## La2CuAu3Sn4 (space group P-4m2)
MACE-MPA-0 (machine-learned potential) results
lowest optical phonon at the zone centre (negative if imaginary): -42.90 cm⁻¹

## Cu2HgTiS2Se2 (space group Fmm2)
SevenNet-0 (machine-learned potential) results
lowest optical phonon at the zone centre (negative if imaginary): 28.53 cm⁻¹

## Ca3SrNb2O9 (space group P-3m1)
DFT (PBEsol) results
lowest optical phonon at the zone centre (negative if imaginary): -231.6 cm⁻¹

## LuClAt2 (space group R3m)
PET-MAD-S 1.6+D3(BJ) (machine-learned potential) results
lowest optical phonon at the zone centre (negative if imaginary): 45.22 cm⁻¹

## PuOs2Sn2 (space group I4/mmm)
DFT (PBEsol) results
lowest optical phonon at the zone centre (negative if imaginary): -57.37 cm⁻¹

## Fe6Co2MnNi (space group P4mm)
MACE-MPA-0 (machine-learned potential) results
lowest optical phonon at the zone centre (negative if imaginary): 88.11 cm⁻¹

## ScRhGaAl4 (space group P4/mmm)
DFT (PBEsol) results
lowest optical phonon at the zone centre (negative if imaginary): 131.4 cm⁻¹

## NbAu6Ag (space group C2/m)
SevenNet-l3i5 (machine-learned potential) results
lowest optical phonon at the zone centre (negative if imaginary): 45.51 cm⁻¹

## TiVInC (space group P63mc)
SevenNet-0 (machine-learned potential) results
lowest optical phonon at the zone centre (negative if imaginary): 58.50 cm⁻¹

## W2NbS5Te (space group P3m1)
rVV10 results
lowest optical phonon at the zone centre (negative if imaginary): 17.29 cm⁻¹

## Sn2ZnSb2 (space group P3m1)
PET-MAD-S 1.6 (machine-learned potential) results
lowest optical phonon at the zone centre (negative if imaginary): 30.68 cm⁻¹

## Cu2Sc2SiGeSe8 (space group C2)
SevenNet-0+D3(BJ) (machine-learned potential) results
lowest optical phonon at the zone centre (negative if imaginary): 32.46 cm⁻¹

## In3PAsSb (space group Pm)
PET-MAD-S 1.6+D3(BJ) (machine-learned potential) results
lowest optical phonon at the zone centre (negative if imaginary): 33.70 cm⁻¹

## CO2 (space group P42/mnm)
r2SCAN+D3(BJ) results
lowest optical phonon at the zone centre (negative if imaginary): 102.8 cm⁻¹

## YGaS3 (space group Pnma)
MACE-MPA-0+D3(BJ) (machine-learned potential) results
lowest optical phonon at the zone centre (negative if imaginary): 23.76 cm⁻¹

## BaYPt4 (space group F-43m)
DFT (PBEsol) results
lowest optical phonon at the zone centre (negative if imaginary): 73.86 cm⁻¹

## Mn4PdNi (space group Amm2)
MACE-MPA-0 (machine-learned potential) results
lowest optical phonon at the zone centre (negative if imaginary): 80.52 cm⁻¹

## Ni9ZnSn2 (space group P4/mmm)
PET-OMat-S (machine-learned potential) results
lowest optical phonon at the zone centre (negative if imaginary): 89.94 cm⁻¹

## HgSiSbAs (space group I212121)
PET-MAD-S 1.6 (machine-learned potential) results
lowest optical phonon at the zone centre (negative if imaginary): 27.21 cm⁻¹

## Zr2NbRh2 (space group Immm)
DFT (PBEsol) results
lowest optical phonon at the zone centre (negative if imaginary): 82.54 cm⁻¹

## Al3As2Sb (space group P31m)
PET-OMat-S+D3(BJ) (machine-learned potential) results
lowest optical phonon at the zone centre (negative if imaginary): 56.23 cm⁻¹

## Sr2Zn3Ga4Pb (space group P-4m2)
PET-MAD-S 1.6 (machine-learned potential) results
lowest optical phonon at the zone centre (negative if imaginary): 19.04 cm⁻¹

## Mg2AgBr5 (space group Cmcm)
PBE0-1/3 results
lowest optical phonon at the zone centre (negative if imaginary): -37.68 cm⁻¹

## Cu5Zn4Tl (space group P4/mmm)
DFT (PBEsol) results
lowest optical phonon at the zone centre (negative if imaginary): 45.46 cm⁻¹

## ZrTi5N8 (space group Cmmm)
MACE-MPA-0 (machine-learned potential) results
lowest optical phonon at the zone centre (negative if imaginary): -273.3 cm⁻¹

## CuAgNiSn2 (space group P3m1)
MACE-MPA-0 (machine-learned potential) results
lowest optical phonon at the zone centre (negative if imaginary): 74.84 cm⁻¹

## Pd4NiCuSn2 (space group Pmmm), +3% shear strain between [010] and [001]
MACE-MPA-0 (machine-learned potential) results
lowest optical phonon at the zone centre (negative if imaginary): 75.78 cm⁻¹

## NaHgS (space group C2/m)
PET-MAD-S 1.6 (machine-learned potential) results
lowest optical phonon at the zone centre (negative if imaginary): 52.54 cm⁻¹

## Zn2InP2 (space group I4/mmm)
DFT (PBEsol) results
lowest optical phonon at the zone centre (negative if imaginary): -28.09 cm⁻¹

## Au2Ag3 (space group P2/m)
EAM (force field) results
lowest optical phonon at the zone centre (negative if imaginary): 49.11 cm⁻¹

## Fe5Pt3 (space group I4/mmm)
HSE06 hybrid DFT results
remark: doubtful: the run may have ended in a false, metastable or unconverged electronic or spin state
lowest optical phonon at the zone centre (negative if imaginary): -446.4 cm⁻¹

## WPd8 (space group I4/mmm)
MACE-MPA-0 (machine-learned potential) results
lowest optical phonon at the zone centre (negative if imaginary): 83.14 cm⁻¹